Computed values

According to r2SCAN meta-GGA, RuIn₃ in No. 136 (biaxially strained by +1% in the (110) plane) has an out-of-plane strain normal to (110) of -0.658 %. At the evGW@r²SCAN level, Cs₂KI₃ in No. 164 shows a calculated minimum direct energy gap of 6.920 eV. At the AM05 level, CoNi2Ga3 in P4/mmm shows a volume per atom of 11.7 Å3/atom. According to DFT (PBEsol), Hg₂SnGeAs₄ in No. 82 (remark: metallic, and in good metals electrons carry most of the heat; the lattice part leaves out scattering by electrons, so may be too high) has a lowest optical-branch frequency at the BZ center (negative for an imaginary mode) of 21.66 cm^-1 and a basal-plane (⊥ c) lattice thermal conductivity at room temperature of 1.454 W/(m K). At the r²SCAN+D3(BJ)-ATM level, Al6Si5 in R-3c shows a volume per atom of 19.0 Å3/atom. According to r²SCAN+D3(BJ), TiSn₃S₃Se₅ in No. 156 has a lowest optical-branch frequency at the BZ center (negative for an imaginary mode) of 15.62 cm^-1. According to HSE06 hybrid DFT, Hf₃TiPd₂ in No. 99 (biaxially strained by -1.6% in the (001) plane) has a calculated energy gap of 0.00 eV. According to DFT (PBEsol), Hf3Ta5V4 in I4mm has a formation energy from the elements of 0.10 eV/atom.